Relaxed structures from a DFT study of interstitial C near the interface of Al2O3 on 4H-SiC(0001)

They can include metastable forms and reference structures, such as a clean host or a free molecule. Learned potentials proposed many of the starting structures, and made any amorphous part.

A periodic cell (Al50C76H4O81Si75, charge +1, net moment 1 μB), relaxed in r2SCAN:
286
Lattice="11.0974 0 0 -0.4268 11.0892 0 0.2194 0.2714 24.2736" pbc="T T T"
C 4.265 4.317 0.03
C 8.166 0.769 0.121
C 6.523 6.63 0.146
C 10.323 3.059 0.218
C 7.314 3.718 0.197
C 0.423 8.192 0.203
C 5.571 9.591 0.18
C 0.045 0.067 0.295
C 5.167 1.461 0.299
C 3.432 7.455 0.277
C 8.655 8.889 0.273
C 2.579 10.433 0.296
C 2.202 2.301 0.363
C 1.291 5.211 0.361
C 9.477 5.962 0.41
Si 4.758 6.051 0.446
Si 6.478 0.227 0.801
Si 8.605 2.493 0.784
Si 5.61 3.21 0.79
Si 6.865 8.371 0.789
Si 0.448 1.817 0.884
Si 7.758 5.42 0.866
Si 1.677 6.994 0.863
Si 3.921 9.167 0.913
Si 0.858 9.877 0.889
Si 8.987 10.661 0.856
Si 3.481 1.043 0.976
Si 2.637 4.032 0.96
Si 10.709 4.717 1.045
Si 9.9 7.685 0.989
C 5.086 5.83 2.25
C 6.46 0.27 2.729
C 8.602 2.505 2.724
C 5.613 3.2 2.721
C 6.862 8.415 2.737
C 3.454 1.085 2.824
C 0.485 1.802 2.78
C 2.628 4.057 2.827
C 7.828 5.45 2.768
C 1.636 7.005 2.778
C 9.832 7.717 2.846
C 3.852 9.252 2.797
C 0.89 9.935 2.785
C 9.01 10.661 2.759
C 10.737 4.734 2.88
C 4.392 6.577 3.084
Si 1.743 0.564 3.427
Si 9.866 1.294 3.402
Si 6.906 1.984 3.367
Si 3.909 2.808 3.441
Si 9.044 4.207 3.437
Si 6.209 4.844 3.368
Si 8.138 7.2 3.428
Si 2.146 8.713 3.435
Si 10.28 9.443 3.43
Si 7.316 10.155 3.392
Si 4.319 10.954 3.427
Si 0.913 3.503 3.459
Si 2.796 5.786 3.515
Si -0.016 6.491 3.473
Si 5.179 8.161 3.544
C 6.015 5.012 5.245
C 1.75 0.566 5.315
C 9.864 1.308 5.302
C 6.876 2.038 5.275
C 3.891 2.799 5.321
C 0.906 3.517 5.337
C 9.003 4.249 5.321
C 0.031 6.484 5.348
C 8.138 7.223 5.318
C 2.177 8.7 5.328
C 10.287 9.447 5.317
C 7.306 10.175 5.294
C 4.312 10.933 5.314
C 2.992 5.753 5.364
C 5.177 8.025 5.388
Si 6.451 0.318 5.932
Si 3.455 1.069 5.944
Si 8.575 2.528 5.94
Si 5.604 3.28 5.924
Si 7.726 5.497 5.936
Si 4.737 6.255 5.919
Si 9.008 10.677 5.939
Si 0.471 1.792 5.951
Si 2.602 4.011 5.974
Si 10.711 4.75 5.962
Si 1.726 6.992 5.99
Si 9.849 7.724 5.953
Si 6.889 8.472 5.982
Si 3.872 9.225 5.986
Si 0.894 9.934 5.953
C 6.441 0.314 7.813
C 3.456 1.065 7.823
C 0.475 1.794 7.831
C 8.567 2.534 7.824
C 5.607 3.29 7.807
C 2.609 4.017 7.845
C 10.712 4.751 7.838
C 7.727 5.501 7.812
C 4.744 6.239 7.812
C 9.857 7.725 7.825
C 6.876 8.459 7.85
C 0.9 9.925 7.834
C 9.002 10.677 7.821
C 1.746 6.972 7.858
C 3.875 9.204 7.859
Si 5.171 1.56 8.439
Si 8.136 0.806 8.458
Si 2.184 2.292 8.471
Si 10.278 3.017 8.454
Si 7.307 3.792 8.469
Si 4.323 4.514 8.456
Si 1.321 5.241 8.483
Si 9.433 6.003 8.461
Si 6.454 6.725 8.475
Si 3.46 7.468 8.476
Si 0.463 8.201 8.481
Si 8.578 8.953 8.475
Si 5.592 9.685 8.49
Si 2.597 10.438 8.484
Si 10.716 11.153 8.458
C 8.115 0.8 10.35
C 5.17 1.571 10.308
C 10.266 3.004 10.331
C 4.323 4.507 10.348
C 9.449 6.017 10.329
C 8.571 8.957 10.344
C 10.721 11.137 10.338
C 2.192 2.297 10.374
C 7.315 3.813 10.38
C 1.322 5.223 10.38
C 6.459 6.72 10.357
C 3.452 7.459 10.37
C 0.476 8.183 10.368
C 5.581 9.676 10.389
C 2.601 10.443 10.381
Si 0.469 1.781 10.925
Si 8.549 2.522 10.913
Si 5.615 3.285 10.94
Si 8.992 10.675 10.932
Si 6.402 0.318 10.997
Si 3.482 1.083 10.977
Si 2.619 4.02 10.965
Si 10.684 4.743 10.959
Si 4.758 6.236 10.969
Si 1.745 6.937 10.985
Si 9.852 7.737 10.984
Si 6.868 8.44 11.02
Si 3.873 9.183 10.979
Si 0.899 9.903 10.977
Si 7.779 5.556 11.05
H 0.5 1.736 12.399
O 10.578 4.681 12.541
H 4.726 6.205 12.46
O 6.182 0.38 12.628
O 8.429 2.466 12.572
O 5.6 3.21 12.609
O 2.769 4.031 12.642
O 1.825 6.887 12.645
O 9.743 7.905 12.635
O 6.901 8.3 12.617
O 3.758 9.272 12.628
O 0.881 9.703 12.62
O 9.069 10.753 12.564
O 3.627 1.168 12.651
O 7.995 5.715 12.68
Al 4.249 10.846 13.493
Al 4.003 2.912 13.579
Al 8.109 7.44 13.572
Al 9.347 4.119 13.668
Al 2 8.494 13.695
Al 10.166 9.446 13.71
Al 9.569 1.059 13.774
Al 6.898 2.364 13.757
Al 2.55 5.437 13.942
O 10.325 2.638 14.145
O 10.49 11.136 14.424
O 7.963 1.038 14.615
O 5.135 1.949 14.641
O 7.73 3.775 14.6
O 8.689 8.929 14.625
O 2.71 10.156 14.61
O 3.932 4.405 14.738
O 2.876 7.097 14.736
O 0.462 8.748 14.782
O 2.045 1.713 14.876
Al 1.107 11.088 14.874
O 1.261 4.571 14.965
O 9.754 5.253 15.047
Al 0.707 2.825 15.061
O 5.154 10.464 15.139
O 7.613 6.834 15.246
Al 7.932 5.147 15.726
Al 6.689 11.18 15.779
Al 0.127 5.509 15.978
Al 3.824 9.617 16.067
Al 8.144 8.392 16.223
Al 4.741 1.381 16.252
Al 4.442 4.406 16.421
Al 2.842 7.168 16.494
O 10.96 2.392 16.635
O 0.977 6.893 16.644
Al 0.377 8.621 16.603
O 0.596 10.686 16.614
O 6.232 4.397 16.763
O 4.537 8.006 16.817
O 6.401 1.38 16.895
O 2.315 8.886 16.856
O 7.363 10.015 16.904
O 3.471 11.124 17.028
O 4.057 2.784 17.134
O 9.704 8.467 17.145
O 8.88 5.056 17.31
O 3.256 5.541 17.271
Al 0.236 0.944 17.557
O 0.335 4.705 17.633
Al 6.852 2.949 17.674
Al 10.031 3.567 17.745
O 7.302 7.447 17.719
Al 1.922 10.448 17.858
O 8.527 2.614 18.079
Al 5.636 7.773 18.187
Al 8.656 6.473 18.345
O 1.844 1.108 18.381
Al 1.87 5.171 18.398
O 9.664 11.22 18.547
Al 3.286 2.117 18.572
O 0.577 9.077 18.617
Al 7.116 10.309 18.681
O 5.546 9.466 18.894
Al 9.896 9.074 18.956
O 10.621 2.619 19.237
O 2.381 3.559 19.198
O 6.166 3.441 19.348
O 4.613 1.168 19.445
Al 9.149 1.459 19.394
O 9.837 7.237 19.4
O 2.692 9.992 19.355
O 5.372 6.439 19.489
O 7.362 0.806 19.561
O 8.195 9.311 19.608
O 1.683 6.436 19.668
Al 4.306 10.458 19.661
O 8.155 5.495 19.751
Al 1.775 8.412 19.821
Al 6.494 5.096 19.91
Al 1.015 2.822 20.093
Al 5.938 2.008 20.419
O 3.374 8.106 20.603
Al 9.455 6.278 20.895
O 1.499 1.34 21.027
Al 4.427 6.857 21.007
O 10.207 9.688 20.977
O 9.606 1.15 21.203
O 0.689 4.166 21.179
Al 1.502 5.809 21.405
Al 8.514 9.192 21.398
O 4.503 10.312 21.432
Al 11.144 0.258 21.488
O 1.366 9.078 21.511
O 4.39 2.487 21.572
O 3.418 5.443 21.563
O 11.026 6.837 21.728
O 8.303 7.403 21.66
O 7.193 2.325 21.79
O 6.47 5.138 21.752
O 5.708 7.851 21.849
O 9.258 4.682 22.01
Al 3.021 9.31 22.028
O 7.254 10.347 21.968
Al 2.957 1.383 22.114
Al 8.247 0.931 22.375
Al 7.665 3.943 22.494
Al 3.882 3.982 22.521
Al 6.921 6.777 22.491
Al -0.019 8.528 22.509
Al 5.741 9.578 22.478
Al 10.852 4.184 22.721
O 2.752 10.924 23.048
O 0.388 0.342 23.145
O 3.49 8.041 23.138
O 9.338 9.13 23.131
O 2.554 2.765 23.154
O 1.235 5.247 23.208
H 5.35 1.709 23.479
H 9.778 6.294 23.598

A periodic cell (Al50C76H4O81Si75, charge +1, net moment 1 μB), relaxed in r2SCAN:
286
Lattice="11.0974 0 0 -0.4268 11.0892 0 0.2194 0.2714 24.2736" pbc="T T T"
C 8.181 0.786 0.113
C 5.593 9.62 0.13
C 10.327 3.067 0.221
C 7.314 3.732 0.207
C 4.282 4.413 0.152
C 6.493 6.639 0.18
C 3.435 7.495 0.237
C 0.456 8.188 0.202
C 8.72 8.909 0.177
C 2.591 10.467 0.246
C 0.07 0.085 0.272
C 5.176 1.504 0.31
C 2.217 2.321 0.37
C 1.296 5.218 0.373
C 9.463 5.964 0.422
Si 4.743 6.161 0.699
Si 6.949 8.401 0.662
Si 6.487 0.252 0.78
Si 8.606 2.509 0.783
Si 5.61 3.257 0.833
Si 3.919 9.204 0.832
Si 9.014 10.676 0.822
Si 0.463 1.83 0.877
Si 7.729 5.436 0.883
Si 1.716 6.997 0.856
Si 0.881 9.886 0.862
Si 3.494 1.057 0.972
Si 2.642 4.038 0.992
Si 10.707 4.724 1.047
Si 9.928 7.686 0.962
C 7.015 8.459 2.542
C 4.742 6.213 2.646
C 6.468 0.282 2.718
C 8.597 2.511 2.724
C 3.896 9.191 2.715
C 9.048 10.668 2.729
C 3.479 1.038 2.825
C 0.499 1.797 2.776
C 5.601 3.264 2.752
C 2.626 4.015 2.844
C 7.728 5.464 2.783
C 1.761 6.953 2.775
C 9.905 7.698 2.822
C 0.928 9.915 2.763
C 10.717 4.73 2.882
Si 5.293 7.966 3.026
Si 7.342 10.162 3.322
Si 1.758 0.548 3.412
Si 9.875 1.3 3.383
Si 6.888 2.017 3.36
Si 3.913 2.772 3.432
Si 8.991 4.224 3.428
Si 6.009 5 3.382
Si 3.058 5.75 3.402
Si 8.185 7.198 3.357
Si 2.197 8.677 3.393
Si 10.31 9.434 3.4
Si 4.346 10.877 3.405
Si 0.911 3.502 3.457
Si 0.068 6.464 3.452
C 5.614 8.052 4.787
C 7.34 10.188 5.25
C 1.746 0.546 5.309
C 9.864 1.303 5.29
C 6.865 2.009 5.277
C 3.888 2.758 5.323
C 0.887 3.49 5.337
C 8.984 4.234 5.318
C 5.989 4.997 5.306
C 2.992 5.692 5.313
C 0.055 6.449 5.334
C 8.21 7.187 5.274
C 2.117 8.676 5.305
C 10.281 9.433 5.297
C 4.304 10.865 5.316
C 4.709 7.803 5.7
Si 6.446 0.283 5.92
Si 3.449 1.039 5.943
Si 0.465 1.772 5.946
Si 8.564 2.51 5.932
Si 5.599 3.241 5.936
Si 7.715 5.478 5.931
Si 9.897 7.696 5.931
Si 7.076 8.485 5.915
Si 0.863 9.924 5.942
Si 9.027 10.681 5.92
Si 2.582 3.963 5.955
Si 10.699 4.725 5.952
Si 1.737 6.941 5.962
Si 4.638 6.016 6.095
Si 3.688 9.274 6.087
C 6.428 0.28 7.804
C 3.441 1.035 7.83
C 0.459 1.764 7.83
C 8.553 2.509 7.821
C 5.592 3.25 7.826
C 2.594 3.982 7.843
C 10.699 4.725 7.833
C 7.717 5.477 7.811
C 1.741 6.939 7.844
C 9.849 7.698 7.808
C 6.834 8.418 7.78
C 0.883 9.901 7.832
C 8.986 10.651 7.805
C 4.708 6.158 7.932
C 3.824 9.193 7.93
Si 5.158 1.523 8.448
Si 8.562 8.925 8.45
Si 8.121 0.781 8.452
Si 2.165 2.263 8.474
Si 10.263 2.992 8.452
Si 7.294 3.764 8.473
Si 4.298 4.438 8.521
Si 1.309 5.209 8.482
Si 9.423 5.976 8.456
Si 6.44 6.682 8.48
Si 3.427 7.431 8.521
Si 0.454 8.171 8.473
Si 5.569 9.661 8.479
Si 2.559 10.432 8.529
Si 10.696 11.125 8.456
C 8.096 0.774 10.344
C 5.155 1.536 10.318
C 10.249 2.979 10.331
C 9.436 5.993 10.323
C 8.547 8.929 10.321
C 10.701 11.107 10.335
C 2.173 2.269 10.381
C 7.298 3.789 10.386
C 4.302 4.458 10.395
C 1.31 5.195 10.382
C 6.446 6.695 10.36
C 3.43 7.428 10.401
C 0.462 8.155 10.363
C 5.565 9.64 10.377
C 2.575 10.424 10.411
Si 0.448 1.752 10.925
Si 8.532 2.496 10.917
Si 8.971 10.65 10.928
Si 6.386 0.281 10.998
Si 3.465 1.062 10.997
Si 5.604 3.246 10.965
Si 2.594 3.987 10.992
Si 10.669 4.72 10.957
Si 4.745 6.202 10.986
Si 1.722 6.907 11.003
Si 9.834 7.713 10.976
Si 6.852 8.414 11.017
Si 3.854 9.157 10.993
Si 0.875 9.874 10.986
Si 7.769 5.532 11.054
H 0.476 1.705 12.398
O 10.567 4.674 12.538
H 4.732 6.181 12.476
O 6.162 0.321 12.622
O 8.412 2.44 12.573
O 5.592 3.181 12.629
O 9.726 7.895 12.623
O 6.893 8.285 12.613
O 3.744 9.246 12.64
O 0.855 9.666 12.624
O 9.052 10.735 12.558
O 3.617 1.152 12.666
O 2.737 4.004 12.666
O 7.989 5.7 12.68
O 1.801 6.86 12.661
Al 4.24 10.82 13.503
Al 3.973 2.886 13.608
Al 8.102 7.436 13.576
Al 9.344 4.13 13.68
Al 1.983 8.479 13.713
Al 10.171 9.435 13.714
Al 9.561 1.055 13.763
Al 6.896 2.378 13.783
Al 2.54 5.432 13.955
O 10.317 2.637 14.135
O 10.498 11.138 14.402
O 7.955 1.036 14.613
O 7.733 3.782 14.609
O 8.69 8.922 14.624
O 2.699 10.164 14.611
O 5.133 1.944 14.658
O 3.925 4.402 14.744
O 2.873 7.098 14.741
O 0.45 8.724 14.795
O 2.05 1.744 14.857
Al 1.11 11.117 14.879
O 1.25 4.583 14.973
Al 0.696 2.842 15.054
O 9.753 5.257 15.058
O 5.153 10.451 15.141
O 7.605 6.833 15.245
Al 7.925 5.154 15.748
Al 6.684 11.178 15.781
Al 0.123 5.521 15.994
Al 3.826 9.622 16.077
Al 8.14 8.392 16.228
Al 4.748 1.393 16.274
Al 4.446 4.417 16.427
Al 2.849 7.177 16.5
O 10.955 2.413 16.624
Al 0.375 8.62 16.62
O 0.594 10.713 16.607
O 0.989 6.895 16.666
O 6.24 4.401 16.761
O 4.535 8.011 16.823
O 6.409 1.384 16.904
O 2.317 8.9 16.855
O 7.369 10.019 16.899
O 3.477 11.132 17.035
O 4.063 2.797 17.144
O 9.699 8.453 17.156
O 8.887 5.085 17.327
O 3.262 5.55 17.273
Al 0.23 0.973 17.561
O 0.337 4.717 17.644
Al 6.853 2.958 17.69
Al 10.032 3.587 17.749
O 7.293 7.453 17.718
Al 1.916 10.468 17.855
O 8.53 2.636 18.085
Al 5.631 7.786 18.202
O 1.845 1.133 18.368
Al 1.873 5.195 18.403
Al 8.664 6.511 18.361
O 9.649 11.231 18.522
Al 3.28 2.144 18.583
O 0.584 9.084 18.593
Al 7.119 10.321 18.678
O 5.539 9.495 18.873
Al 9.904 9.114 18.975
O 10.638 2.615 19.217
O 2.382 3.586 19.201
Al 9.151 1.469 19.392
O 6.173 3.465 19.353
O 9.841 7.266 19.434
O 2.676 10.035 19.364
O 4.605 1.206 19.463
O 5.363 6.459 19.504
O 7.37 0.819 19.558
O 8.179 9.3 19.599
Al 4.302 10.488 19.645
O 1.691 6.452 19.68
O 8.146 5.536 19.768
Al 1.78 8.426 19.81
Al 6.487 5.123 19.925
Al 1.017 2.848 20.093
Al 5.931 2.048 20.442
O 3.396 8.144 20.564
Al 9.446 6.297 20.92
O 10.224 9.745 20.874
O 1.529 1.378 21.017
Al 4.424 6.896 21.037
O 9.629 1.183 21.196
O 0.682 4.181 21.182
Al 1.516 5.809 21.419
Al 8.557 9.2 21.377
O 4.528 10.341 21.409
Al 11.169 0.278 21.471
O 1.373 9.08 21.505
O 4.428 2.557 21.594
O 3.426 5.474 21.591
O 11.038 6.833 21.743
O 8.309 7.418 21.724
O 7.208 2.341 21.79
O 6.455 5.146 21.767
O 5.733 7.883 21.831
O 9.256 4.694 22.017
Al 3.04 9.339 21.997
O 7.307 10.36 21.96
Al 2.984 1.446 22.105
Al 8.272 0.952 22.365
Al 5.777 9.61 22.434
Al 7.662 3.959 22.508
Al 6.895 6.785 22.528
Al 0.043 8.493 22.53
Al 3.943 4.059 22.593
Al 10.851 4.195 22.726
O 2.763 10.962 23.005
O 0.431 0.412 23.125
O 3.501 8.03 23.085
O 9.46 9.191 23.062
O 2.611 2.813 23.172
O 1.241 5.246 23.22
H 5.363 1.775 23.489
H 9.729 6.274 23.608

A periodic cell (Al50C76H4O81Si75, charge +1, net moment 1 μB), relaxed in r2SCAN:
286
Lattice="11.0974 0 0 -0.4268 11.0892 0 0.2194 0.2714 24.2736" pbc="T T T"
C 8.164 0.763 0.115
C 4.26 4.362 0.104
C 5.574 9.592 0.143
C 10.312 3.047 0.213
C 7.3 3.71 0.201
C 6.474 6.614 0.178
C 3.415 7.466 0.221
C 0.423 8.17 0.202
C 8.673 8.88 0.229
C 2.567 10.438 0.245
C 0.043 0.055 0.283
C 5.16 1.466 0.294
C 2.194 2.29 0.35
C 1.28 5.197 0.365
C 9.447 5.946 0.42
Si 4.714 6.103 0.647
Si 6.893 8.366 0.721
Si 6.474 0.224 0.783
Si 8.593 2.489 0.779
Si 5.591 3.22 0.804
Si 1.692 6.981 0.846
Si 3.9 9.175 0.832
Si 8.987 10.649 0.84
Si 0.442 1.804 0.87
Si 7.716 5.417 0.878
Si 0.859 9.86 0.871
Si 3.474 1.03 0.956
Si 2.624 4.006 0.966
Si 10.692 4.706 1.041
Si 9.9 7.665 0.979
C 4.696 6.1 2.542
C 6.459 0.261 2.719
C 8.588 2.496 2.72
C 5.587 3.218 2.723
C 6.901 8.407 2.651
C 3.883 9.167 2.719
C 9.012 10.636 2.747
C 3.46 1.016 2.808
C 0.477 1.771 2.769
C 2.599 3.976 2.82
C 7.715 5.448 2.779
C 1.741 6.942 2.768
C 9.862 7.681 2.842
C 0.911 9.892 2.774
C 10.705 4.717 2.876
Si 5.157 7.817 3.036
Si 6 4.944 3.333
Si 1.744 0.53 3.408
Si 9.857 1.278 3.384
Si 6.883 1.996 3.35
Si 3.898 2.751 3.413
Si 0.893 3.479 3.445
Si 8.983 4.214 3.424
Si 3.027 5.711 3.362
Si 8.133 7.185 3.399
Si 2.197 8.664 3.404
Si 10.293 9.416 3.411
Si 7.306 10.13 3.357
Si 4.336 10.873 3.391
Si 0.048 6.456 3.453
C 5.07 7.487 4.801
C 1.749 0.548 5.306
C 9.87 1.308 5.292
C 6.885 2.014 5.268
C 3.886 2.773 5.306
C 0.89 3.493 5.327
C 8.996 4.248 5.314
C 6.023 4.925 5.259
C 2.995 5.687 5.281
C 0.057 6.468 5.335
C 8.136 7.221 5.314
C 2.209 8.688 5.321
C 10.299 9.432 5.308
C 7.344 10.202 5.276
C 4.315 10.956 5.296
C 5.288 8.419 5.695
Si 6.464 0.315 5.925
Si 3.443 1.073 5.933
Si 0.472 1.778 5.943
Si 8.577 2.524 5.929
Si 5.608 3.22 5.918
Si 2.585 3.975 5.937
Si 10.711 4.738 5.947
Si 7.715 5.481 5.928
Si 4.69 6.01 5.92
Si 9.876 7.705 5.941
Si 0.898 9.918 5.946
Si 9.044 10.688 5.93
Si 1.766 6.958 5.951
Si 7.072 8.552 6.077
Si 3.774 9.367 6.089
C 6.447 0.305 7.811
C 3.457 1.059 7.822
C 0.482 1.787 7.827
C 8.572 2.527 7.818
C 5.609 3.274 7.806
C 2.614 4.012 7.822
C 10.717 4.744 7.829
C 7.733 5.494 7.808
C 4.754 6.25 7.786
C 1.765 6.959 7.833
C 9.873 7.716 7.82
C 0.906 9.918 7.835
C 9.016 10.672 7.82
C 6.923 8.467 7.916
C 3.858 9.229 7.931
Si 5.172 1.55 8.445
Si 10.283 3.012 8.449
Si 4.326 4.501 8.449
Si 8.146 0.802 8.457
Si 2.189 2.292 8.465
Si 7.312 3.783 8.464
Si 1.329 5.233 8.469
Si 9.443 5.995 8.457
Si 6.475 6.718 8.475
Si 3.457 7.467 8.477
Si 0.481 8.187 8.472
Si 8.624 8.954 8.512
Si 5.605 9.693 8.52
Si 2.579 10.454 8.528
Si 10.725 11.151 8.461
C 5.174 1.564 10.313
C 10.271 3 10.328
C 4.329 4.506 10.338
C 9.457 6.014 10.326
C 10.729 11.135 10.342
C 8.121 0.795 10.351
C 2.199 2.299 10.37
C 7.32 3.809 10.375
C 1.33 5.221 10.37
C 6.466 6.716 10.356
C 3.462 7.455 10.37
C 0.489 8.177 10.364
C 8.595 8.957 10.369
C 5.591 9.675 10.407
C 2.598 10.45 10.411
Si 0.477 1.782 10.925
Si 8.554 2.519 10.915
Si 5.621 3.282 10.939
Si 9.002 10.679 10.946
Si 6.408 0.317 11.01
Si 3.485 1.089 10.991
Si 2.624 4.022 10.962
Si 10.691 4.74 10.955
Si 7.788 5.549 11.049
Si 4.767 6.232 10.97
Si 1.755 6.931 10.986
Si 9.869 7.728 10.998
Si 6.881 8.436 11.028
Si 3.877 9.182 10.991
Si 0.899 9.897 10.99
H 0.513 1.74 12.398
O 10.587 4.685 12.537
H 4.736 6.196 12.459
O 6.183 0.379 12.637
O 8.426 2.467 12.57
O 5.603 3.216 12.607
O 2.776 4.037 12.638
O 1.833 6.883 12.645
O 9.758 7.893 12.647
O 6.911 8.287 12.622
O 3.763 9.271 12.638
O 0.873 9.686 12.628
O 9.072 10.76 12.573
O 3.631 1.178 12.661
O 8.007 5.706 12.678
Al 4.25 10.848 13.504
Al 4.007 2.921 13.586
Al 8.121 7.437 13.582
Al 9.352 4.134 13.669
Al 1.995 8.494 13.711
Al 10.178 9.444 13.726
Al 9.575 1.064 13.783
Al 6.904 2.375 13.766
Al 2.551 5.445 13.945
O 10.33 2.646 14.134
O 10.501 11.141 14.424
O 7.968 1.045 14.62
O 5.142 1.963 14.646
O 7.737 3.784 14.601
O 8.696 8.928 14.63
O 2.709 10.166 14.615
O 3.935 4.417 14.737
O 2.874 7.106 14.741
O 0.463 8.743 14.799
O 2.051 1.732 14.878
Al 1.113 11.109 14.892
O 1.262 4.584 14.964
Al 0.707 2.839 15.06
O 9.759 5.261 15.05
O 5.154 10.474 15.145
O 7.613 6.835 15.247
Al 7.93 5.151 15.738
Al 6.691 11.19 15.786
Al 0.13 5.52 15.986
Al 3.829 9.626 16.079
Al 8.141 8.394 16.231
Al 4.746 1.394 16.258
Al 4.447 4.419 16.423
Al 2.847 7.178 16.5
O 10.952 2.404 16.625
Al 0.375 8.624 16.625
O 0.594 10.704 16.621
O 0.986 6.899 16.658
O 6.239 4.404 16.76
O 4.538 8.011 16.818
O 6.404 1.39 16.899
O 2.32 8.9 16.867
O 7.367 10.021 16.903
O 3.474 11.137 17.034
O 4.061 2.797 17.135
O 9.699 8.459 17.155
O 8.886 5.072 17.317
O 3.26 5.55 17.273
Al 0.228 0.967 17.568
O 0.34 4.71 17.634
Al 6.851 2.959 17.685
Al 10.031 3.579 17.744
O 7.291 7.45 17.719
Al 1.918 10.47 17.862
O 8.527 2.629 18.083
Al 5.626 7.778 18.203
O 1.844 1.134 18.374
Al 1.873 5.184 18.404
Al 8.65 6.489 18.357
O 9.656 11.223 18.54
Al 3.287 2.138 18.576
O 0.575 9.073 18.603
Al 7.114 10.314 18.683
O 5.535 9.484 18.879
Al 9.895 9.086 18.974
O 10.633 2.609 19.216
O 2.383 3.576 19.201
O 6.163 3.453 19.349
Al 9.146 1.464 19.392
O 9.827 7.245 19.423
O 2.663 10.038 19.377
O 4.606 1.188 19.453
O 5.359 6.448 19.501
O 7.365 0.813 19.556
O 8.18 9.299 19.605
O 1.679 6.443 19.678
Al 4.296 10.472 19.652
O 8.138 5.508 19.757
Al 1.774 8.41 19.807
Al 6.477 5.109 19.924
Al 1.015 2.829 20.088
Al 5.929 2.028 20.431
O 3.4 8.138 20.543
Al 9.432 6.276 20.913
O 10.209 9.703 20.93
O 1.504 1.352 21.02
Al 4.412 6.881 21.033
O 9.614 1.167 21.197
O 0.673 4.165 21.174
Al 1.494 5.801 21.415
Al 8.525 9.179 21.391
O 4.514 10.33 21.419
Al 11.147 0.262 21.477
O 1.364 9.039 21.501
O 4.408 2.527 21.579
O 3.409 5.459 21.578
O 11.012 6.818 21.74
O 8.286 7.394 21.7
O 7.194 2.325 21.789
O 6.446 5.132 21.762
O 5.717 7.867 21.836
O 9.243 4.674 22.011
Al 3.024 9.322 21.989
O 7.279 10.349 21.958
Al 2.971 1.413 22.093
Al 8.256 0.935 22.368
Al 5.758 9.59 22.447
Al 7.65 3.943 22.503
Al 6.884 6.77 22.527
Al -0.002 8.497 22.517
Al 3.911 4.026 22.563
Al 10.838 4.177 22.718
O 2.733 10.935 23.003
O 0.387 0.34 23.133
O 2.575 2.78 23.149
O 3.483 8.015 23.073
O 9.383 9.139 23.1
O 1.224 5.231 23.211
H 5.352 1.723 23.474
H 9.725 6.268 23.606
